Calculated properties

Calculations on Rb2ZrAs2 (Ibam) with r2SCAN+rVV10 yield a lowest zone-centre optical mode frequency of 44 cm⁻¹ and a highest phonon frequency at Γ with the non-analytical term correction of 295 cm⁻¹.

With r2SCAN+rVV10, we obtain for Ru₈Zn₃Te₁₉ (#31) a lowest zone-centre optical mode frequency of 11 cm⁻¹ and a highest phonon frequency at Γ with the non-analytical term correction of 271 cm⁻¹.

With r2SCAN+rVV10, we obtain for Ca4SbBr5 (I41/amd) a lowest zone-centre optical mode frequency of 22 cm⁻¹ and a highest phonon frequency at Γ with the non-analytical term correction of 274 cm⁻¹.

With r2SCAN+U, we obtain for MoTiGdO₆ (#14) a lowest zone-centre optical mode frequency of 65 cm⁻¹.

With r2SCAN+rVV10, we obtain for SnNa₂GeI₃Br₃ (#11) a lowest zone-centre optical mode frequency of -29 cm⁻¹ and a highest phonon frequency at Γ with the non-analytical term correction of 216 cm⁻¹.

Calculations on spinel ZFO (#227) with r2SCAN+U yield a lowest zone-centre optical mode frequency of 125 cm⁻¹.

Calculations on Sc₃Gd₅O₁₂ (#2) with r2SCAN yield a lowest zone-centre optical mode frequency of 73 cm⁻¹.

With r2SCAN+U, we obtain for beta-FeB₄O₇ a lowest zone-centre optical mode frequency of 160 cm⁻¹.